RPBE//r2SCAN+rVV10 predicts that the reaction Y* + 3 F* + 2 CH3OH(g) → Y vacancy + YF(OCH3)2(g) + 2 HF(g) at a top Y atom (originally bonded to 3 O and 3 F) on fluorinated bixbyite Y2O3(111) with 3.1 F/nm² (1.94 nm² cell) (remark: r2SCAN+rVV10 missed its lab check on which materials etch) has an energy of the overall reaction per atom removed of 7.31 eV.